First-principles data

- HfZrBr4Cl2 (C2): r²SCAN+D3(BJ) formation energy from the elements -1.86 eV per atom
- tetragonal Al3 Pd1 Sr1 (I4mm): DFT-PBEsol density of states within about 0.2 eV of the Fermi energy 0.461 states/eV per atom, polycrystalline shear modulus in the Voigt-Reuss-Hill approximation 37.20 GPa, aggregate Young's modulus Y (VRH) 95.61 GPa, c11 125.7 GPa, c12 29.29 GPa, c13 60.49 GPa
- orthorhombic Cu6 In1 Si1 (Pmm2), neutral missing Cu atom (site 3 of 4), 32-atom supercell: DFT (r2SCAN) density of states within about 0.4 eV of the Fermi energy 0.294 states/eV per atom
- tetragonal As2 Cd1 Si1 (P-4m2), neutral missing Cd atom, 32-atom supercell: hybrid DFT (HSE06) density of states within about 0.4 eV of the Fermi energy 0.214 states/eV per atom
- Al4GaSb3Se3 (Pmm2): DFT-PBEsol directional harmonic mean hole mass ⟨1/m_h*⟩⁻¹ 0.211 m_0, energy of mixing ΔE_mix (reference states: Al5Sb3Se3 and Ga5Sb3Se3, both in space group Pmm2) -22.20 meV/atom
- orthorhombic BeSiN2 (Pna21): r²SCAN0 calculated widest DOS gap near the Fermi level E_F 7.668 eV, calculated HOMO-LUMO energy gap ΔE_HL 7.668 eV
- TiPtAu, (001) film, about 8 Å thick (on the ordered crystal's own axes), with Zn for the outermost Au: DFT (LDA) WF 4.80 eV
- In2Ga2Se3Te (Pm): vdW-DF2 formation energy from the elements -0.47 eV per atom
- tetragonal Cl3 Li2 Tl1 (P-4m2): DFT (r2SCAN) B_0 27 GPa
- orthorhombic Au1 Rb1 Se1 (Cmcm): r²SCAN+D3(BJ)+SOC calculated lowest direct bandgap 2.330 eV
- tetragonal Pt1 Rh2 Ru1 (I4/mmm), (100) surface, 5.7-Å-thick slab: DFT-PBEsol density of states within about 0.2 eV of the Fermi energy 1.358 states/eV per atom
- rhombohedral Fe3 Mn1 Ni3 (R3m): DFT (r2SCAN) formation energy from the elements 0.07 eV per atom
- trigonal Ge2 Ni1 Pd1 Pt2 (P3m1), (11-20) surface, 8.0-Å-thick slab: DFT (r2SCAN) WF 4.88 eV
- tetragonal Ac1 As1 O1 Zn1 (P4/nmm), (101) surface, 11.3-Å-thick slab: hybrid DFT (HSE06) electron affinity 1.35 eV
- monoclinic Al1 As3 In4 P2 (Cm): DFT (r2SCAN) unit-cell parameter a 7.268 angstrom, b lattice parameter 4.197 angstrom, c-axis length 17.35 angstrom
- monoclinic N3 O1 Ti8 (C2/m), neutral native N interstitial, 36-atom supercell: PBEsol+DMFT maximum PM-phase persistent d-shell moment 0.108 μB, largest instantaneous d-shell magnetic moment 1.552 μB
- tetragonal Al4 Co1 Cu1 Ru2 (P4mm), (110) surface, 6.3-Å-thick slab: DFT-PBEsol density of states within about 0.2 eV of the Fermi energy 0.723 states/eV per atom, near-E_F spin polarization -7.27 %, largest atomic spin magnetic moment 0.214 μB
- tetragonal Fe4 Mn1 V5 (P4/mmm): MACE-MPA-0 (machine-learned potential) V/N 11.8 Å^3/atom
- hexagonal Br1 H1 S1 Sr1 (P6_3mc), (11-20) surface, 4.7-Å-thick slab: DFT (r2SCAN) E_vac − E_VBM 6.61 eV
- tetragonal Ag1 Ca2 Ge3 Zn4 (P-4m2), neutral antisite Ag on the Zn sublattice (site 3 of 3), 30-atom supercell: HSE03 density of states within about 0.4 eV of the Fermi energy 0.242 states/eV per atom
- orthorhombic Nb1 Pd1 V7 (Imm2): MACE-MPA-0 (machine-learned potential) B_0 181 GPa
- hexagonal Au1 Cu1 O2 (P6_3/mmc), (10-10) surface, 5.2-Å-thick slab: optPBE-vdW magnetization M 0.00 μB/atom
- EuNiGe3 (I4mm), (100) surface, 4.3 Å film: DFT (r2SCAN) magnetization M 1.41 μB/atom
- trigonal Ni1 O6 Sr1 Te1 (P312), (11-20) surface, 10.0-Å-thick slab: DFT-PBEsol (remark: doubtful: the cells may be in different spin or electronic states, so their differences needn't come from the stated change) electron affinity 5.91 eV